Density: theory against experiment

MnF3 (C2/c)
- calculated, DFT-HSE06: 3.41 g/cm³
- calculated, r²SCAN+U: 3.67 g/cm³
- calculated, r²SCAN+rVV10: 3.84 g/cm³
- measured: 3.701 g/cm³ (monoclinic, VF3 type, powder, 291 K, X-ray diffraction)

KClO4 (F-43m)
- calculated, DFT-HSE06: 2.11 g/cm³
- calculated, DFT-PBE: 2.071 g/cm³
- measured: 2.177 g/cm³ (cubic, 613 K, X-ray density, X-ray powder diffraction)

Tl2CdSnSe4 (I-42m)
- calculated, r²SCAN+rVV10: 7.12 g/cm³
- calculated, HSEsol: 7.25 g/cm³
- calculated, DFT-r2SCAN: 6.87 g/cm³
- measured: 7.144 g/cm³ (α, tetragonal, from X-ray lattice parameters)

UO2F2 (R-3m)
- calculated, DFT-r2SCAN: 6.15 g/cm³
- calculated, r²SCAN+D3(BJ): 6.503 g/cm³
- calculated, HSE06+D3: 6.63 g/cm³
- measured: 6.37 g/cm³ (calculated from X-ray cell, X-ray diffraction)

hcp Co (P63/mmc)
- calculated, DFT-PBEsol: 9.472 g/cm³
- calculated, DFT-r2SCAN: 9.21 g/cm³
- calculated, DFT (LDA): 9.787 g/cm³
- measured: 8.92 g/cm³ (hexagonal)
- measured: 8.9 g/cm³ (α, hcp, 293 K)
- measured: 8.83 g/cm³ (hexagonal)

CsIBr2 (Pnma)
- calculated, r²SCAN+rVV10: 4.41 g/cm³
- measured: 4.25 g/cm³ (298 K)
- measured: 4.2 g/cm³ (orthorhombic)

Sm2O2(SO4) (C2/c)
- calculated, DFT-r2SCAN: 6.32 g/cm³
- measured: 6.45 g/cm³ (X-ray density)
- measured: 6.5 g/cm³ (directly measured, not X-ray density)

LiB(OH)4 (Pbca)
- calculated, DFT-r2SCAN: 1.87 g/cm³
- measured: 1.79 g/cm³
- measured: 1.8 g/cm³ (298 K)
- measured: 1.825 g/cm³ (orthorhombic)

BaYb2F8 (C2/m)
- calculated, DFT-PBE: 6.76 g/cm³
- measured: 6.99 g/cm³ (single crystal)

Pd17Se15 (Pm-3m)
- calculated, DFT-r2SCAN: 8.13 g/cm³
- calculated, DFT (LDA): 8.6 g/cm³
- measured: 8.3 g/cm³ (palladseite, synthetic)

pyrochlore Sm2Zr2O7
- calculated, DFT-HSE06: 6.64 g/cm³
- calculated, DFT-r2SCAN: 6.6 g/cm³
- calculated, r²SCANh: 6.63 g/cm³
- measured: 6490 kg/m³, or 6.49 g/cm³

AlB2-type CrB2
- calculated, DFT-r2SCAN: 5.21 g/cm³
- calculated, DFT-PBE: 5.3 g/cm³
- calculated, DFT-PBEsol: 5.511 g/cm³
- measured: 5.16 g/cm³ (AlB2 type, X-ray density)